DFT results

In3SbTe2 (IST) (space group #71), (105) slab by RPBE → surface energy per unit area 0.15 J/m2